m-zirconia, C-for-O substitution (CO), charge state -2, 4-fold coordinated O site, C1 symmetry | DFT-r2SCAN | mean distance from C to 4 Zr neighbours (for the defect's C) 2.137 Å | net spin moment 0 μB